formula  symmetry  case  functional  remark  result
LaLiZn2Al  Imm2  -  PET-OMat-S (machine-learned potential)  -  G_H 18.35 GPa; E_VRH 48.92 GPa; ν_H 0.333; polycrystalline longitudinal elastic wave velocity v_l 3.856 km s⁻¹; transverse sound velocity v_t of the polycrystalline aggregate 1.930 km s⁻¹; θ_D from the mean sound velocity 235.6 K
CaAg2Zn2  I4/mmm  -  DFT-LDA  -  frequency of the lowest Γ-point optical mode (negative values denote imaginary frequencies) 102.6 1/cm
HfTi2Ga  P4/mmm  -  WC  doubtful  average v_F 2.316 10⁵ m/s
C49 TiSi2  Cmcm  +4.5% uniaxial strain along [001], other dimensions held  r2SCAN meta-GGA  without LO-TO splitting  highest optical phonon frequency at Γ 429 1/cm